crystal; method; remark; ΔH of reaction at 298 K [kJ mol⁻¹]
exchange reaction NbI5(g) + Al(CH3)3(g) → Nb(CH3)I4(g) + Al(CH3)2I(g); PW6B95-D3(BJ)//ωB97X-D3(BJ); not checked against measurements; -25.9